Computed values

Calculations on ordered Hf1.5Zr0.5Ga in Fmm2, #42 with DFT-LDA yield a density of electronic states g(E) within roughly 0.4 eV on either side of the Fermi level of 0.954 states/eV per atom. Calculations on S-phase MgCuAl2 with DFT (PBE) yield a density of electronic states g(E) within roughly 0.4 eV on either side of the Fermi level of 0.270 states/eV per atom. Calculations on TaNbCo3Ga in P-6m2, #187 with DFT (PBEsol) yield a density of electronic states g(E) within roughly 0.4 eV on either side of the Fermi level of 1.292 states/eV per atom. Calculations on WMo2 in P-3m1, #164 (+1.2% biaxial strain in the (0001) plane ({111} of the parent cubic lattice)) with rSCAN yield a density of electronic states g(E) within roughly 0.4 eV on either side of the Fermi level of 0.558 states/eV per atom. With PBE+D3, we obtain for the Pb_Ga defect in ordered Ga0.5Al0.5 in R-3m, #166 (1 of 25 replaced) a density of electronic states g(E) within roughly 0.4 eV on either side of the Fermi level of 0.392 states/eV per atom. Calculations on a neutral H interstitial in Pt3NiAl4 in R3 (32-atom cell) with r2SCAN meta-GGA yield a density of electronic states g(E) within roughly 0.4 eV on either side of the Fermi level of 0.129 states/eV per atom. Calculations on diruthenium phosphide (Ru2P) in Pnma, #62 with DFT (PBEsol) yield a density of electronic states g(E) within roughly 0.4 eV on either side of the Fermi level of 0.899 states/eV per atom. With DFT (PBEsol), we obtain for Ag5Pb2O6 in P-31m, #162 a density of electronic states g(E) within roughly 0.4 eV on either side of the Fermi level of 0.110 states/eV per atom.